Calculated properties

Ru-Rh-Co-Ni compound Ru2RhCo4Ni (P4/mmm)
functional: DFT (PBEsol)
bulk modulus: 256 GPa

zinc carbodiimide (ZnCN2) (P63/mmc)
functional: HSE06 hybrid DFT
bulk modulus: 119 GPa

In2Ga4PSb5 (Cm)
functional: PET-OMat-S (machine-learned potential)
bulk modulus: 44 GPa

Hf5In2Sn (I4/mmm)
functional: SevenNet-l3i5 (machine-learned potential)
bulk modulus: 97 GPa

LiCd2ScTe4 (lithium cadmium scandium telluride) (I-42m)
functional: DFT (PBEsol)
bulk modulus: 32 GPa

TiVO4 (titanium vanadium oxide) (Pmc21)
functional: SevenNet-0 (machine-learned potential)
bulk modulus: 69 GPa

Na-Ni-Ga compound NaNi2Ga (P63/mmc)
functional: r2SCAN meta-GGA
bulk modulus: 50 GPa

Co-Ni-Cu-Al compound Co2Ni3Cu2Al7 (Amm2)
functional: MACE-MPA-0 (machine-learned potential)
bulk modulus: 165 GPa

ZnHfN2 (zinc hafnium nitride) (P3m1)
functional: DFT (PBEsol)
bulk modulus: 203 GPa

Zn2Hg2SSe2Te (Amm2)
functional: Stillinger-Weber (force field)
bulk modulus: 65 GPa

Ca-Li-Ga-Al compound Ca2LiGa3Al4 (P-4m2), keeping the Ca2CuGa3Al4 lattice
functional: PET-OMat-S (machine-learned potential)
bulk modulus: 58 GPa

Au4Mg3 (Immm)
functional: DFT (PBEsol)
bulk modulus: 101 GPa